Calculated properties

According to DFT (PBEsol), Mg6Pd8PbAs (space group P2/m) has an atomic volume of 16.0 Å³ per atom.